DFT results

When YSeF (C2/m) is calculated with DFT (PBEsol), the theoretical band gap is 2.32 eV.
When IrRh2Fe3Pd2 (Fmmm) is calculated with r2SCAN meta-GGA, the DOS within ~0.2 eV of EF is 0.589 states/eV per atom, the spin polarization around the Fermi energy is 0.71 % and the largest local spin magnetic moment μ_spin is 3.220 μB.
When GeC (P3m1) (keeping the SiC lattice) is calculated with WC, the theoretical band gap is 0.00 eV.
We ran SevenNet-l3i5 (machine-learned potential) on RbClF (I4/mmm) and found that its elastic stiffness c44 is 3.08 GPa, its Poisson's ratio (Hill) is 0.324, its longitudinal sound velocity vl (polycrystalline) is 3.005 km s⁻¹, its transverse sound velocity vt of the polycrystalline aggregate is 1.534 km s⁻¹ and its Debye temperature (elastic) is 172.3 K.
We ran DFT (PBEsol) on Ta3NbMo2 (I4/mmm) (I4/mmm atomic arrangement with 67% mixed pairs) and found that its average volume per atom is 16.7 A^3/atom.
When ZrTiSn2Se2 (P4mm) is calculated with DFT (PBEsol), the lowest ω_opt(Γ) (< 0 if imaginary) is 70.96 cm⁻¹.
When CoRu2Fe (P4/mmm) is calculated with BLYP+SOC, the DOS within ~0.2 eV of EF is 1.275 states/eV per atom, the largest local spin magnetic moment μ_spin is 0.538 μB and the maximum absolute local orbital moment is 0.016 μB.
We ran DFT-LDA on Bi3SbS3 (P21/m) (biaxial ε∥ = -1%, (100) plane) (remark: doubtful) and found that its conduction-band effective mass is 0.41 m_e.
We ran SevenNet-l3i5 (machine-learned potential) on Sc5AgS8 (F-43m) (remark: without LO-TO splitting) and found that its highest optical phonon frequency at Γ is 356 cm⁻¹.
We ran MACE-MPA-0 (machine-learned potential) on CuHgTlTe3 (Cm) and found that its average volume per atom is 33.8 A^3/atom.
When RhSi4O10 (P4/ncc) is calculated with BEEF-vdW (remark: without LO-TO splitting), the highest optical phonon frequency at Γ is 1226 cm⁻¹.
We ran PBEsol+SOC on TiFePb (P63/mmc) (remark: not the ground state) and found that its theoretical band gap is 0.00 eV.
We ran r2SCAN meta-GGA on KBa2O6Br (R-3) and found that its median optical transition energy E_med is 9.471 eV.
When RhCu5 (P2/m) is calculated with r2SCAN meta-GGA, the bulk modulus B0 is 178 GPa.
We ran DFT (PBEsol) on CsCdCoH6 (P312) (at p = 6 GPa) and found that its conduction-band effective mass is 0.88 m_e.
We ran r2SCAN meta-GGA on cubic Laves phase ZrMo2 and found that its crystallographic density Dx is 8.567 g/cc, its average nearest-neighbor distance ⟨dNN⟩ is 2.842 Å, its lattice parameter a is 7.600 Å and its mean distance between the molybdenum site and the 6 closest atoms is 2.687 Å. When ZrMo2 (Fd-3m) is measured, the density is 8605 kg/m³ (C15 Laves, polycrystal, X-ray density) and a = 7.596 Å (C15).